Simulation summary

According to rev-vdW-DF2//r2SCAN+rVV10, the reaction H* + H* → H2(g) (recombinative desorption) at two neighbouring top atoms (Al-H and Al-H) on AlN(0001) covered with H (H on 75% of the outermost-layer atoms, 1.00 nm² cell) (remark: not checked against measurements) has an E(separated products) − E(initial state) of 2.44 eV, a ΔE_rxn to the adsorbed products, prior to product desorption of 2.19 eV and a ΔE_des (gaseous product) of 0.26 eV. According to PBEsol on HSE06 geometries, a regular C-C bond with added O (charge 0; 0.5 Å into the 4H-SiC from the interface at the Si face (0001) of 4H-SiC; nearest its centre are C at 0.6 Å, O at 1.2 Å and C at 1.3 Å) in a stack of SiO2/4H-SiC (polar faces, model 4) (remark: atoms' shifts narrowly missed their lab check; one small model of the interface; a bond of the stack has broken; the named bond stays whole, and another breaks) has an initial-state C 1s binding energy shift due to the defect, for a single atom 0.6 Å from the defect centre of 1.49 eV, an initial-state C 1s binding energy shift due to the defect, for a single atom 1.3 Å from the defect centre of -0.05 eV, an initial-state C 1s binding energy shift due to the defect, for a single atom 2.0 Å from the defect centre of -0.07 eV, an initial-state C 1s binding energy shift due to the defect, for a single atom 2.1 Å from the defect centre of -0.05 eV, a defect-induced Si 2p BE shift without final-state effects (one atom 2.6 Å from the defect center, lower signed value of the 2 site types there) of 0.01 eV and an initial-state Si 2p core-electron binding energy shift (ΔCEBE) induced by the defect on one atom lying 2.6 Å from its centre, the higher in value of 2 classes at that radius of 0.09 eV. According to HSE06 ΔSCF on r2SCAN+rVV10 geometries, an O atom (bonded to H and C, and to Zr of the surface; donating an H bond to O) of intact adsorbed CF3COOH on bare (-111) surface of monoclinic ZrO2 (at a coverage of 0.75/nm²) (remark: not checked against measurements; at best metastable, as a reacted form is lower; a bond of the surface opens) has an O 1s binding energy shift relative to O bonded to H and C in gas-phase CF3COOH of -3.41 eV. At the r2SCAN+rVV10 on r2SCAN geometries level, the recoil ejection of SiBr from the surface of Si(111), with one H on each top Si atom, then modified (H replaced by Br: 2.6 per nm²) (kick along the outward normal to the group SiBr as a whole, which has 3 Si-Si bonds to the surface and whose Si lies 2.25 Å below the highest atom, 1.15 nm² cell at 0 K) (remark: the same calculation in r2SCAN missed its lab check on differences between elements' cohesive energies) shows an unrelaxed removal energy of neutral SiBr (all atoms fixed) of 6.56 eV. According to r2SCAN+rVV10, a free-standing (101) film of 6 cation layers cut from anatase (I41/amd) TiO2 (2×1 cell, bare, doped with 2 Al for Ti and 1 O vacancy per 39 Å² cell, dopants in the middle layers) (remark: not checked against measurements) has a mean Δ bond vector, doped vs undoped, cation layer 1 from the surface, symmetrized over both faces of 0.01 angstrom, a mean Δ bond vector, doped vs undoped, cation layer 2 from the surface, symmetrized over both faces of 0.05 angstrom and a mean Δ bond vector, doped vs undoped, cation layer 3 from the surface, symmetrized over both faces of 0.30 angstrom. According to rev-vdW-DF2, the band of the Sn-O stretch of OH bonded to Sn (one mode per cell) at the reacting site after the step O-SnMe3* + H2O → O-SnMe2(OH)* + CH4 (earlier: SnMe4 binds at O-H and loses Me as CH4) on a-InGaZnO4 with 6.9 surface OH sites per nm² (1.2 nm² supercell) (remark: such values missed their lab check in r2SCAN+rVV10; one small patch, and a learned potential made the glass; the product may have lower forms) has a vibrational frequency in the harmonic approximation of 564 cm⁻¹. According to r2SCAN ΔSCF, an In atom (with a share of the trapped electrons; neighbours O at 2.08, 2.12, 2.17 and 2.59 Å; nearest metal In at 3.03 Å; 1.7 Å from the defect) at an O vacancy (charge 0; the missing O was bonded to 2 In, 1 Ga and 1 Zn; nearest metals In at 1.7 Å, In at 1.9 Å, Zn at 2.6 Å, Ga at 3.2 Å and Ga at 3.3 Å) in In-Ga-Zn oxide (amorphous, 5:1:3 metal atomic ratio) (remark: not checked against measurements; a learned potential made the glass) has an In 3d core-level binding energy shift relative to the In average in the defect-free film of -0.26 eV. According to rev-vdW-DF2, an ordered monolayer of the sulfonic acid C8H18O3S (R-SO3H → RSO3* + ½ H2, R = octyl) on unfunctionalized TiN(100) (grafting density 3.2 molecules/nm², 2 per simulation cell) (remark: not checked against measurements) has a reaction energy per molecule relative to the uncoated surface and gas-phase molecules (negative = favorable) of -3.24 eV, a reaction energy per unit area relative to the uncoated surface and gas-phase molecules (negative = favorable) of -10.4 eV/nm² and a substrate workfunction (WF) before SAM deposition of 3.19 eV. At the PW6B95-D3(BJ)//ωB97X-D3(BJ) level, the reactant complex (RC) of the protolysis YCl3(g) + CH3OH(g) → Y(CH3O)Cl2(g) + HCl(g) (in the singlet electronic state) (remark: not checked against measurements) shows a relative enthalpy at 298 K (vs. separated reactants) of -124.4 kJ/mol. According to r²SCAN, N on O's site next to P on Si's site in ZrSiO4 (I41/amd) (in its lowest form at each charge) (remark: not checked against measurements) has a (0/+) charge transition level above the VBM of 0.92 eV, a pressure coefficient of the (+1/0) charge transition level with respect to the valence band edge of -6 meV/GPa and a pressure dependence of the (+1/0) level depth below EC, d(EC − ET)/dP of 33 meV/GPa. According to HSE06, Os(Cd) in CdTe (spin magnetic moments of 2 and 3 μB in charge states 0 and -1, respectively) (remark: the spin is unsure; a lower electronic state was found; such energies were too low in their lab check) has a vertical photoionisation energy for electron release from charge state -1 of 0.38 eV and an Eem for hole capture at q = -1 (vertical, if radiative) of 1.13 eV. At the HISS level, an O vacancy with added 2 H near the interface of SiO2 on Si(001) (model 3) (0.3 Å from interface 1 on the Si side) (remark: one site in one model; one charge is only metastable; the same calculation in HSE06 missed its lab check) shows a defect level (+2/0) above EV of silicon of -0.55 eV and a defect level (+1/0) above EV of silicon of -1.40 eV. At the ωB97M-V//ωB97X-D3(BJ) level, a ligand-exchange intermediate for InCl3(g) + BBr3(g) → InBrCl2(g) + BBr2Cl(g) (singlet state, old and new bonds both present) (remark: not checked against measurements) shows a relative enthalpy at 298 K (vs. separated reactants) of -37.7 kJ/mol. At the ωB97M-V//ωB97X-D3(BJ) level, the gas-phase process Cr(CO)5(N2)⁻ → Cr(CO)4(N2)⁻ + CO (parent anion made up of loosely bound fragments) (remark: not checked against measurements; the double hybrid and the other functionals disagree) shows a fragmentation energy at 0 K of 1.03 eV. At the one-shot HSE06 on r2SCAN+rVV10 orbitals and geometries level, a freestanding Hf0.5Zr0.5O2 membrane with (001) faces and 6 cation layers, derived from the polar oIII polymorph (Pca2_1) (P ∥ c, Hf/Zr layer-ordered, 1×2 supercell, passivated by 2 OH⁻ on the +P face and 2 H⁺ on the −P face, 1 Ba_Hf + 1 V_O per 53 Å², dopants in the top cation layer of the −P face) (remark: not checked against measurements) shows an incorporation energy per Ba dopant from rocksalt BaO, with monoclinic HfO2 as by-product of -2.135 eV per Ba. According to r²SCAN, an In atom (neighbours O at 2.09, 2.13, 2.16 and 2.45 Å; H at 1.74 Å; nearest metal Zn at 3.29 Å; 1.74 Å from the defect) at interstitial H (charge -1; as H on metal; nearest metals In at 1.7 Å, Zn at 2.7 Å, Zn at 2.9 Å, Ga at 3.3 Å and Ga at 3.8 Å) in In-Ga-Zn oxide (amorphous, 2:3:1 metal atomic ratio) (remark: such values missed their lab check, which had only other elements; a learned potential made the glass; usually not the lowest form at this charge; includes a lasting rearrangement of the glass) has a ¹¹⁵In NQCC (C_Q) of -391 MHz and an EFG asymmetry parameter η of 0.19. At the GGA-PBEsol level, Re on Ag's site at the 1/2⟨110⟩ edge dislocation in Ag (Fm-3m) (Burgers vector 1/2⟨110⟩, line along ⟨112⟩, glide plane (111), one defect per 9.9 Å of line) shows a nearest-neighbor distance of Re in the bulk of 2.83 angstrom and a q_Löwdin(Re), bulk of -0.42 e. At the optB88-vdW//rev-vdW-DF2 level, NH3* → NH2* + H* on Mo(321) already carrying 6.3 × 10¹⁴ I adatoms/cm² (1.11 nm² surface supercell) (remark: not checked against measurements) shows a reaction energy at infinite separation of the adsorbed species of -0.64 eV. At the PBEsol on HSE06 geometries level, the Ga(Sn)–Nb(Sn) center in rutile SnO2 (P42/mnm) (charge +1, spin 1/2, about Cs symmetry, nucleus: Sn with 6 O at 2.02 to 2.21 Å, 2.21 Å from the atom with the most spin, mean of 2 alike) shows an integrated spin magnetization in the atom's Voronoi volume of -0.005 electrons. According to r2SCAN+rVV10 with HSE06 band edges, Mo(i) in stibnite Sb2S3 (Pnma) (remark: a lower state may be missing; less sure for a partly filled d or f shell) has a (3+/4+) charge transition level above the VBM of 0.55 eV, a (3+/4+) charge transition level below the CBM of 1.28 eV, a (2-/-) charge transition level above the VBM of 1.25 eV, a (2-/-) charge transition level below the CBM of 0.57 eV, a (3-/2-) charge transition level above the VBM of 1.50 eV and a (3-/2-) charge transition level below the CBM of 0.33 eV. At the HSE06 on r2SCAN geometries level, an O atom (bonded to 3 In; 3.11 Å from the defect) at an O vacancy holding two H (charge 0; as two H on metals; the missing O was bonded to 3 In and 1 Zn; nearest metals Zn at 1.9 Å, In at 2.1 Å, In at 2.2 Å, In at 2.8 Å and In at 3.0 Å) in amorphous In-Zn oxide (In:Zn = 1:1) (remark: such values missed their lab check; a learned potential made the glass) shows a ¹⁷O quadrupole coupling C_Q (eQV_zz/h) of 5.90 MHz. At the DD-PBE0 on HSE06 geometries level, the Al(Ge)–P(Ge) center in α-quartz GeO2 (charge +1, spin 1/2, about C1 symmetry, nucleus: O with 1 Al at 1.69 Å and 1 Ge at 1.72 Å, 2.73 Å from the atom with the most spin) (remark: HSE06, which gave the structure, may spread the hole too far) shows an isotropic part of the ¹⁷O hyperfine tensor of -2.39 MHz, an anisotropic ¹⁷O hyperfine coupling constant b (A∥ = a + 2b) of -6.70 MHz, a ¹⁷O quadrupole coupling constant of -6.04 MHz and an integrated spin magnetization in the atom's Voronoi volume of 0.036 electrons. At the DD-r2SCAN level, Fe(i) in alpha-Al2O3 (spin magnetic moments of 3 and 2 μB in charge states +1 and 0, respectively) (remark: such values missed their lab check) shows a Franck–Condon energy EFC in final charge state +1, from the ground-state geometry of initial charge state 0 of 1.32 eV, a Huang–Rhys S of the final charge state +1 after a vertical transition at the geometry of charge state 0 of 16, an effective harmonic phonon energy of the q = +1 potential energy curve in the +1/0 configuration coordinate diagram of 75 meV, a Franck–Condon energy EFC in final charge state 0, from the ground-state geometry of initial charge state +1 of 1.29 eV, a Huang–Rhys S of the final charge state 0 after a vertical transition at the geometry of charge state +1 of 16 and an effective harmonic phonon energy of the q = 0 potential energy curve in the +1/0 configuration coordinate diagram of 74 meV. At the LAK on r2SCAN geometries level, a Zn atom (bonded to 4 O; to 5 O without the defect; 1.96 Å from the defect) at an O vacancy holding one H (charge -1; as H on metal; the missing O was bonded to 1 In and 3 Zn; nearest metals In at 1.7 Å, Zn at 1.9 Å, Zn at 2.0 Å, Zn at 2.2 Å and Zn at 3.1 Å) in amorphous In-Zn mixed oxide with a molar In-to-Zn ratio of 1:3 (remark: such values missed their lab check; a learned potential made the glass; it may ionize in a larger cell; metals trap two of the electrons, and in HSE06 such forms are almost never as stable as charge +1) shows a C_Q(⁶⁷Zn) of -17.5 MHz.